Q: What does r2SCAN give for the (10-10) surface of LaCo3Ga2 in P6/mmm (ending in LaCoGa2 over 2 Co)?
A: The work function Φ is 3.5 eV.